Calculated properties

Q: What does r2SCAN+U give for γ-FeNaO2 (remark: without scattering by spins)?
A: The lattice thermal conductivity along a at 300 K by the Boltzmann equation in r2SCAN+U is 3.33 W/(m K), the lattice thermal conductivity along b at 300 K by the Boltzmann equation in r2SCAN+U is 3.33 W/(m K), the lattice thermal conductivity along c at 300 K by the Boltzmann equation in r2SCAN+U is 5.00 W/(m K), the lattice thermal conductivity in its best direction at 300 K by the Boltzmann equation in r2SCAN+U is 5.00 W/(m K) and the mean lattice thermal conductivity with one isotope of each element at 300 K by the Boltzmann equation in r2SCAN+U is 3.89 W/(m K).

Task: estimate the r2SCAN+U+rVV10 result for ScCrBr6 (P-31c) (remark: without scattering by spins).
Answer: lattice thermal conductivity along a at 300 K by the Boltzmann equation in r2SCAN+U 2.85 W/(m K), lattice thermal conductivity along b at 300 K by the Boltzmann equation in r2SCAN+U 2.85 W/(m K), lattice thermal conductivity along c at 300 K by the Boltzmann equation in r2SCAN+U 0.63 W/(m K), mean lattice thermal conductivity with one isotope of each element at 300 K by the Boltzmann equation in r2SCAN+U 2.12 W/(m K) and lattice thermal conductivity in r2SCAN+U with dispersion forces at 300 K in the best direction 2.9 W/(m K)

Task: estimate the r2SCAN+U result for CrLaO6Sb (Cc) (remark: without scattering by spins).
Answer: lattice thermal conductivity along a at 300 K by the Boltzmann equation in r2SCAN+U 4.91 W/(m K), lattice thermal conductivity along b at 300 K by the Boltzmann equation in r2SCAN+U 4.63 W/(m K), lattice thermal conductivity along c at 300 K by the Boltzmann equation in r2SCAN+U 3.98 W/(m K), lattice thermal conductivity in its best direction at 300 K by the Boltzmann equation in r2SCAN+U 4.91 W/(m K) and mean lattice thermal conductivity with one isotope of each element at 300 K by the Boltzmann equation in r2SCAN+U 4.52 W/(m K)

Q: What does r2SCAN+U give for rock-salt NiO (remark: without scattering by spins)?
A: The lattice thermal conductivity along a at 300 K by the Boltzmann equation in r2SCAN+U is 42.23 W/(m K), the lattice thermal conductivity along b at 300 K by the Boltzmann equation in r2SCAN+U is 42.23 W/(m K), the lattice thermal conductivity along c at 300 K by the Boltzmann equation in r2SCAN+U is 42.23 W/(m K), the lattice thermal conductivity in its best direction at 300 K by the Boltzmann equation in r2SCAN+U is 42.23 W/(m K) and the mean lattice thermal conductivity with one isotope of each element at 300 K by the Boltzmann equation in r2SCAN+U is 43.92 W/(m K).
Measurements on it find a thermal conductivity of 0.4 W/(cm K), or 40 W/(m K) (273 K).

Q: What does r2SCAN+U give for Cu5O10V2 (P-1) (remark: without scattering by spins)?
A: The lattice thermal conductivity along a at 300 K by the Boltzmann equation in r2SCAN+U is 2.34 W/(m K), the lattice thermal conductivity along b at 300 K by the Boltzmann equation in r2SCAN+U is 1.61 W/(m K), the lattice thermal conductivity along c at 300 K by the Boltzmann equation in r2SCAN+U is 2.18 W/(m K), the lattice thermal conductivity in its best direction at 300 K by the Boltzmann equation in r2SCAN+U is 3.03 W/(m K) and the mean lattice thermal conductivity with one isotope of each element at 300 K by the Boltzmann equation in r2SCAN+U is 2.15 W/(m K).

Task: estimate the r2SCAN+U result for Cd3Cu2O16P4 (P1).
Answer: lattice thermal conductivity along a at 300 K by the Boltzmann equation in r2SCAN+U 1.85 W/(m K), lattice thermal conductivity along b at 300 K by the Boltzmann equation in r2SCAN+U 1.66 W/(m K), lattice thermal conductivity along c at 300 K by the Boltzmann equation in r2SCAN+U 2.18 W/(m K), lattice thermal conductivity in its best direction at 300 K by the Boltzmann equation in r2SCAN+U 2.55 W/(m K), free path beyond which half of the heat is carried at 300 K by the Boltzmann equation in r2SCAN+U 27.2 nm and mean lattice thermal conductivity with one isotope of each element at 300 K by the Boltzmann equation in r2SCAN+U 1.96 W/(m K)

Q: What does r2SCAN+U give for Al2MnO4 spinel (remark: without scattering by spins)?
A: The lattice thermal conductivity along a at 300 K by the Boltzmann equation in r2SCAN+U is 18.74 W/(m K), the lattice thermal conductivity along b at 300 K by the Boltzmann equation in r2SCAN+U is 18.74 W/(m K), the lattice thermal conductivity along c at 300 K by the Boltzmann equation in r2SCAN+U is 18.74 W/(m K), the lattice thermal conductivity in its best direction at 300 K by the Boltzmann equation in r2SCAN+U is 18.74 W/(m K) and the mean lattice thermal conductivity with one isotope of each element at 300 K by the Boltzmann equation in r2SCAN+U is 18.77 W/(m K).

Q: What does r2SCAN+U give for CuMnO6Sr3 (C2/c) (remark: without scattering by spins)?
A: The lattice thermal conductivity along a at 300 K by the Boltzmann equation in r2SCAN+U is 5.36 W/(m K), the lattice thermal conductivity along b at 300 K by the Boltzmann equation in r2SCAN+U is 3.91 W/(m K), the lattice thermal conductivity along c at 300 K by the Boltzmann equation in r2SCAN+U is 5.89 W/(m K), the lattice thermal conductivity in its best direction at 300 K by the Boltzmann equation in r2SCAN+U is 6.34 W/(m K) and the mean lattice thermal conductivity with one isotope of each element at 300 K by the Boltzmann equation in r2SCAN+U is 5.09 W/(m K).

Q: What does r2SCAN+U give for RbUO3 (Pm-3m) (remark: without scattering by spins)?
A: The lattice thermal conductivity along a at 300 K by the Boltzmann equation in r2SCAN+U is 8.59 W/(m K), the lattice thermal conductivity along b at 300 K by the Boltzmann equation in r2SCAN+U is 8.59 W/(m K), the lattice thermal conductivity along c at 300 K by the Boltzmann equation in r2SCAN+U is 8.59 W/(m K), the lattice thermal conductivity in its best direction at 300 K by the Boltzmann equation in r2SCAN+U is 8.59 W/(m K) and the mean lattice thermal conductivity with one isotope of each element at 300 K by the Boltzmann equation in r2SCAN+U is 8.63 W/(m K).

Q: What does r2SCAN+U give for Mo2O6W (P4_2/mnm) (remark: without scattering by spins)?
A: The lattice thermal conductivity along a at 300 K by the Boltzmann equation in r2SCAN+U is 26.79 W/(m K), the lattice thermal conductivity along b at 300 K by the Boltzmann equation in r2SCAN+U is 26.79 W/(m K), the lattice thermal conductivity along c at 300 K by the Boltzmann equation in r2SCAN+U is 24.01 W/(m K), the lattice thermal conductivity in its best direction at 300 K by the Boltzmann equation in r2SCAN+U is 26.79 W/(m K) and the mean lattice thermal conductivity with one isotope of each element at 300 K by the Boltzmann equation in r2SCAN+U is 26.63 W/(m K).

Q: What does r2SCAN+U give for Ca2Cu3O5 (Cmmm) (remark: without scattering by spins)?
A: The lattice thermal conductivity along a at 300 K by the Boltzmann equation in r2SCAN+U is 7.86 W/(m K), the lattice thermal conductivity along b at 300 K by the Boltzmann equation in r2SCAN+U is 5.84 W/(m K), the lattice thermal conductivity along c at 300 K by the Boltzmann equation in r2SCAN+U is 5.26 W/(m K), the lattice thermal conductivity in its best direction at 300 K by the Boltzmann equation in r2SCAN+U is 7.86 W/(m K) and the mean lattice thermal conductivity with one isotope of each element at 300 K by the Boltzmann equation in r2SCAN+U is 6.36 W/(m K).

Q: What does r2SCAN+U give for Li2VF4 (Imma) (remark: without scattering by spins)?
A: The lattice thermal conductivity along a at 300 K by the Boltzmann equation in r2SCAN+U is 4.66 W/(m K), the lattice thermal conductivity along b at 300 K by the Boltzmann equation in r2SCAN+U is 7.13 W/(m K), the lattice thermal conductivity along c at 300 K by the Boltzmann equation in r2SCAN+U is 5.32 W/(m K), the lattice thermal conductivity in its best direction at 300 K by the Boltzmann equation in r2SCAN+U is 7.13 W/(m K) and the mean lattice thermal conductivity with one isotope of each element at 300 K by the Boltzmann equation in r2SCAN+U is 5.72 W/(m K).